Calculated properties

formula & space group & case & theory & result \\
\hline
orthorhombic LiHS & Pmc2$_{1}$ & Mn dopant on a Li site, with 25% manganese & PBEsol & theoretical largest spacing between adjacent energy levels near the Fermi level 0.444 eV; theoretical HOMO-LUMO gap 0.000 eV \\
RuCuAl4 & I422 & - & vdW-DF-C09 & density of states within about 0.2 eV of the Fermi energy 0.493 states/eV per atom \\